When Ge6PbSn in Pm, #6 is calculated with PBE, the mean distance d_avg of the 4 nearest atoms from the Pb site is 2.707 Å. When N2OZr2 in Cc, #9 is calculated with MACE-MPA-0 (machine-learned potential), the formation energy per atom is -2.1 eV atom⁻¹. We ran PBEsol on BaPt4Zr in F-43m, #216 (remark: doubtful) and found that its DOS near E_F (about ±0.2 eV) is 0.425 states/eV per atom. When AlBaHSi in P3m1, #156 ((0001) in-plane biaxial strain of -1.6%) is calculated with PBE, the avg. in-plane stress (+ = tension) is -2.396 GPa. When AsIn3Sb2 in I-4m2, #119 (+2.25% (001) biaxial strain, out-of-plane dimension fixed) is calculated with PET-MAD-S 1.6 (machine-learned potential), the lowest Γ-point phonon frequency excluding acoustic modes (imaginary reported as negative) is 44.04 cm^-1. When CoGa5In5La2 in I-4m2, #119 ((100) in-plane biaxial strain of -0.5%) is calculated with PBE, the c-axis lattice parameter is 29.87 Å, the ρ is 6.796 g/cc, the mean distance to the closest neighbouring atom is 2.770 Å, the shortest bond length from In to its first coordination sphere is 2.780 Å, the first-shell In bond distance (max.) is 3.210 Å and the strain component in the direction normal to (100) is 0.412 %. When SrSnNb2O6 in P4/mmm is calculated with MACE-MPA-0 (machine-learned potential), the formation energy per atom is -2.4 eV atom⁻¹. We ran PBE+D3(BJ) on VAsCl in Amm2 and found that its DOS near E_F (about ±0.4 eV) is 0.721 states/eV per atom and its largest on-site spin moment is 1.296 μB. We ran revTPSS on InGaSe3 in C2/m and found that its calculated band gap is 0.0 eV. When Hf2SSe3 in P3m1, #156 is calculated with PBE+D3(BJ), the ρ is 7.360 g/cc, the mean distance to the closest neighbouring atom is 2.623 Å, the unit cell dimension a is 3.686 Å, the c-axis lattice parameter is 12.00 Å and the mean distance d_avg of the 6 nearest atoms from the Hf site is 2.634 Å. When BaBiLi in P-6m2, #187 is calculated with PBE, the calculated band gap is 0.4 eV. When Hf2CN in R-3m is calculated with r²SCAN, the DOS near E_F (about ±0.2 eV) is 0.216 states/eV per atom and the mean Fermi velocity ⟨v_F⟩ is 9.320 10⁵ m/s.